First-principles data

hydroxylated α-cristobalite SiO2(101) with 4.9 single silanols per nm², reaction O-VO(OiPr)2* + H2O → O-VO(OH)(OiPr)* + iPrOH (co-reactant's ligand exchange; following O-H* + VO(OiPr)3 → O-VO(OiPr)2* + iPrOH; the grafted V is bonded to one O of the surface), 1.63 nm² surface cell
functional: transition-state theory on RPBE//r2SCAN+rVV10
remark: r2SCAN+rVV10 missed its lab check on barriers; the reference surface relaxed to a lower form
log10 of the number of barrier crossings per second per free site from the gas at 1 Torr, 100 °C: -9.5
log10 of the number of barrier crossings per second per free site from the gas at 1 Torr, 200 °C: -7.4
log10 of the number of barrier crossings per second per free site from the gas at 1 Torr, 300 °C: -6.0
log10 of the number of barrier crossings per second per free site from the gas at 1 Torr, 400 °C: -5.0
lg(k/s⁻¹), adsorbed state → TS, at 100 °C: -2.4
lg(k/s⁻¹), adsorbed state → TS, at 200 °C: 0.5